CsCl-type FeSi, isolated As impurity by r2SCAN -> solution energy of As 2.12 eV, As dissolution enthalpy under solute-saturated conditions 2.25 eV, ΔV per As atom 5.7 Å³
AlZnNi₃Ca (P6̄m2) by r2SCAN -> total magnetic moment per atom 0.00 μB per atom
ThLi₂N₂ (P3̄m1) by r2SCAN -> modulus of rigidity 65 GPa, Young's modulus (Y) 165 GPa
SnRbIO₆ (P6₃22) by HSE06 -> calculated minimum direct band gap 4.45 eV, bandgap calculated with spin–orbit coupling (SOC) 4.29 eV, ρ_calc 4.59 g/cc, signed distance to the hull of all other phases (positive above) 30 meV per atom
GaNi₁₅Mn₄ (P4/mmm) by r2SCAN -> largest atomic magnetic moment 3.54 μ_B, magnetization 1.21 T, magnitude of the spin polarization at the Fermi level 35 %, E(lowest non-FM order) − E(FM) 6 meV per magnetic atom
W₁₅Sc₁₆PdN₄₈ (P1) by r2SCAN -> compression modulus 189 GPa
AlSiTe₃ (P3̄1m) by r2SCAN+D4 -> volume 29.4 Å^3/atom
YHf2B6 (P6/mmm) by r2SCAN -> formation energy per atom -0.94 eV per atom